Computed values

Compound & Space group & System & Functional & Remark & Surface energy γ [J m⁻²] \\
\hline
V4SiSb2 & I4/mcm & (101) surface, 6.3 Å film & WC & doubtful: it includes the strain energy of another functional's geometry & 1.80 \\
orthorhombic Ti$_3$MoRh & Cmcm & (001) face, d$_{slab}$ = 6.6 Å & vdW-DF-C09 & doubtful: it includes the strain energy of another functional's geometry & 2.67 \\